First-principles data

| Crystal | Case | Functional | Remark | Electron barrier (interface that the polarization points away from) [eV] | Electron barrier (interface that the polarization points toward) [eV] | Hole barrier (interface that the polarization points away from) [eV] | Hole barrier (interface that the polarization points toward) [eV] |
|---|---|---|---|---|---|---|---|
| a shorted capacitor of polar (Pca21) Hf0.5Zr0.5O2 (111) between Pt(111) electrodes | 6 cation planes thick, ordered alloy, fcc Pt strained to fit the film, abrupt single-domain model, polarization counted from cubic fluorite, with 1/2 O added for each outermost cation at its top interface, polarized away from the top interface | RPBE on r2SCAN+rVV10 geometries | the same calculation in HSE06 missed its lab check; an electrode reconstructed | 2.88 | 2.19 | 1.23 | 1.92 |
| shorted metal-ferroelectric-metal structure of Pca2_1 Hf<sub>0.5</sub>Zr<sub>0.5</sub>O<sub>2</sub>(001) with Ti-terminated TiN(111) as top and bottom electrodes | 8 cation planes thick, ordered alloy, rock-salt TiN strained to fit the film, single domain, polarization counted from cubic fluorite, with Ga in place of all the outermost cations and 1/2 O removed for each outermost cation at its top interface, polarized toward the top interface | RPBE on r2SCAN+rVV10 geometries | the same calculation in HSE06 missed its lab check; an interface reacted | 0.88 | 1.46 | 3.28 | 2.70 |